{"formula": "LiNaO2", "sg": "#187", "xc": "DFT (PBEsol)", "calculated band gap [eV]": 1.7}
{"formula": "RhMnHf2", "sg": "#123", "case": "uniaxially strained by +1.6% along [110], zero transverse strain", "xc": "DFT (PBEsol)", "density of states within about 0.2 eV of the Fermi level [states/eV per atom]": 0.330, "energy relative to the unstrained cell [meV/atom]": 3.605, "uniaxial stress, positive in tension [GPa]": 4.438}
{"formula": "Co2Ge", "sg": "Fm-3m", "xc": "DFT-LDA", "remark": "doubtful", "spin polarisation near the Fermi level [%]": -48.58, "largest spin moment on one atom [μB]": 0.479}
{"formula": "Al3Cu3Ir2", "sg": "#189", "xc": "DFT (PBEsol)", "elastic constant C33 [GPa]": 314.1, "elastic constant C44 [GPa]": 76.56, "Poisson's ratio (Hill average)": 0.331, "longitudinal speed of sound in a polycrystal [km/s]": 5.049, "transverse speed of sound in a polycrystal [km/s]": 2.537, "elastic Debye temperature [K]": 354.3}
{"formula": "Ta2Pt", "sg": "I4/mcm", "xc": "HSE12", "density of states within about 0.2 eV of the Fermi level [states/eV per atom]": 0.421}
{"formula": "barium hexafluoroplumbate", "sg": "#166", "xc": "DFT (PBEsol)", "lowest optical phonon at the zone centre (negative if imaginary) [cm⁻¹]": -53.76}
{"formula": "MgSc2HfN4", "sg": "P2/m", "case": "+2% uniaxial strain along [100]", "xc": "DFT (PBEsol)", "remark": "without LO-TO splitting", "top optical phonon [cm-1]": 661}
{"formula": "CaPtN", "sg": "P42/mmc", "case": "+3% biaxial strain in the (110) plane", "xc": "r2SCAN meta-GGA", "volume [Å³/atom]": 17}
{"formula": "molybdenum trisulfide", "sg": "#74", "xc": "GFN1-xTB (tight binding)", "density of states within about 0.4 eV of the Fermi level [states/eV per atom]": 0.563}
{"formula": "anatase-type zirconia", "xc": "DFT (PBEsol)", "lowest optical phonon at the zone centre (negative if imaginary) [cm⁻¹]": 125.8, "lattice thermal conductivity along the c axis at 300 K [W/(m K)]": 7.854, "experiment": "ZrO2 (phase not stated): thermal conductivity = 0.0195 W/(cm K) (ceramic, 298 K)"}
{"formula": "Mg2GeS4", "sg": "Fd-3m", "xc": "TASK", "mean electron mass [m_e]": 0.22}
{"formula": "ZnRh2Hf", "sg": "#123", "xc": "r²SCAN+SOC", "density of states within about 0.2 eV of the Fermi level [states/eV per atom]": 0.140}
{"formula": "IrCdF6", "sg": "#148", "xc": "DFT (PBEsol)", "bulk modulus [GPa]": 24}
{"formula": "Al7P2AsSb4", "sg": "#160", "case": "with the lattice vectors of Ga7P2AsSb4", "xc": "vdW-DF-C09", "calculated smallest direct gap [eV]": 0.488}
{"formula": "AlScZnSe3Te", "sg": "#1", "case": "with the lattice vectors of ZnGaAlSe3Te", "xc": "r2SCAN meta-GGA", "static permittivity": 10}
{"formula": "Cu2InSb", "sg": "#166", "xc": "HSE06 hybrid DFT", "remark": "doubtful: it relaxed to a cell whose proportions differ from the given one's by over 8%", "volume [Å³/atom]": 20}